DFT results

r2SCAN predicts that Mo4N3 [#12] has a modulus of rigidity (G) of 156 GPa and a Young modulus of 404 GPa.
r2SCAN predicts that Ba2ZnGa [P21/m] has a ΔHf of -0.34 eV/atom.
RPBE gives the (010) surface of ZrGe [Pnma] (slab: large) an energy of hydrogen adsorption with the revised Perdew–Burke–Ernzerhof (RPBE) functional of -0.299 eV.
RPBE predicts that Zr2BeAs(1 0 0) surface [#11] (slab: large) has an energy of sulfur adsorption with the revised Perdew–Burke–Ernzerhof (RPBE) functional of -3.56 eV.